Simulation summary

At the r²SCAN level, Yb2HfH8 (#44) shows a principal component of the electric field gradient at the hafnium site of 23.5 ×10²¹ V/m², a quadrupole asymmetry parameter for hafnium of 0.16, a magnitude of e²qQ/h at the Hf site of 1911 MHz and a frequency of the uppermost Hf NQR line of 408 MHz. At the r²SCAN level, Ag3Mn3VS8 (#166) shows a principal component of the electric field gradient at the silver site of -2.12 ×10²¹ V/m², a quadrupole asymmetry parameter for silver of 0.15, a principal component of the electric field gradient at the manganese site of -0.28 ×10²¹ V/m², a quadrupole asymmetry parameter for manganese of 0.63, a magnitude of e²qQ/h at the Mn site of 2.23 MHz and a frequency of the uppermost Mn NQR line of 0.628 MHz. At the r²SCAN level, Ti2CoRh (#123) shows a principal component of the electric field gradient at the titanium site of -0.57 ×10²¹ V/m², a quadrupole asymmetry parameter for titanium of 0.00, a magnitude of e²qQ/h at the Ti site of 3.37 MHz, a frequency of the uppermost Ti NQR line of 0.723 MHz, a principal component of the electric field gradient at the cobalt site of 1.58 ×10²¹ V/m² and a quadrupole asymmetry parameter for cobalt of 0.00. According to r²SCAN, Ca2MnRh2 (#71) has a principal component of the electric field gradient at the calcium site of -2.87 ×10²¹ V/m², a quadrupole asymmetry parameter for calcium of 0.37, a magnitude of e²qQ/h at the Ca site of 2.83 MHz, a frequency of the uppermost Ca NQR line of 0.599 MHz, a principal component of the electric field gradient at the manganese site of 8.34 ×10²¹ V/m² and a quadrupole asymmetry parameter for manganese of 0.50. According to r²SCAN, La12Co6Ga (#204) has a principal component of the electric field gradient at the lanthanum site of -7.11 ×10²¹ V/m², a quadrupole asymmetry parameter for lanthanum of 0.99, a magnitude of e²qQ/h at the La site of 35.4 MHz, a frequency of the uppermost La NQR line of 6.79 MHz, a principal component of the electric field gradient at the cobalt site of -3.17 ×10²¹ V/m² and a quadrupole asymmetry parameter for cobalt of 0.08. At the r²SCAN level, Ca2Rh5ZnAs2 (#127) shows a principal component of the electric field gradient at the calcium site of -1.80 ×10²¹ V/m², a quadrupole asymmetry parameter for calcium of 0.60, a magnitude of e²qQ/h at the Ca site of 1.78 MHz, a frequency of the uppermost Ca NQR line of 0.367 MHz, a principal component of the electric field gradient at the arsenic site of 1.56 ×10²¹ V/m² and a quadrupole asymmetry parameter for arsenic of 0.36. At the r²SCAN level, ErAsSe (Pnma) shows a principal component of the electric field gradient at the arsenic site of -31.9 ×10²¹ V/m², a quadrupole asymmetry parameter for arsenic of 0.19, a magnitude of e²qQ/h at the As site of 240 MHz, a frequency of the uppermost As NQR line of 121 MHz, a principal component of the electric field gradient at the selenium site of -3.99 ×10²¹ V/m² and a quadrupole asymmetry parameter for selenium of 0.28. At the r2SCAN+rVV10 level, C10H6Br2Cl2CuF2N2 (#14) shows a principal component of the electric field gradient at the chlorine site of 13.9 ×10²¹ V/m², a quadrupole asymmetry parameter for chlorine of 0.29, a magnitude of e²qQ/h at the Cl site of 27.5 MHz, a frequency of the uppermost Cl NQR line of 14.0 MHz, a principal component of the electric field gradient at the fluorine site of 28.0 ×10²¹ V/m² and a quadrupole asymmetry parameter for fluorine of 0.17. At the r2SCAN+rVV10 level, C24H34N2O2Si2 (#2) shows a principal component of the electric field gradient at the nitrogen site of -9.40 ×10²¹ V/m², a quadrupole asymmetry parameter for nitrogen of 0.18, a magnitude of e²qQ/h at the N site of 4.65 MHz, a frequency of the uppermost N NQR line of 3.70 MHz, a principal component of the electric field gradient at the silicon site of 5.92 ×10²¹ V/m² and a quadrupole asymmetry parameter for silicon of 0.06. According to r²SCAN, SrMg2ZnIn (#107) has a principal component of the electric field gradient at the indium site of -3.36 ×10²¹ V/m², a quadrupole asymmetry parameter for indium of 0.00, a magnitude of e²qQ/h at the In site of 62.8 MHz and a frequency of the uppermost In NQR line of 10.5 MHz. According to r2SCAN+rVV10, Mo2SeS3 (P-6m2) has a principal component of the electric field gradient at the selenium site of -9.65 ×10²¹ V/m² and a quadrupole asymmetry parameter for selenium of 0.00. According to r²SCAN, ordered Sc5As1.5P1.5 (#189) has a principal component of the electric field gradient at the arsenic site of 5.02 ×10²¹ V/m², a quadrupole asymmetry parameter for arsenic of 0.17, a magnitude of e²qQ/h at the As site of 37.8 MHz, a frequency of the uppermost As NQR line of 19.0 MHz, a principal component of the electric field gradient at the phosphorus site of 1.86 ×10²¹ V/m² and a quadrupole asymmetry parameter for phosphorus of 0.11.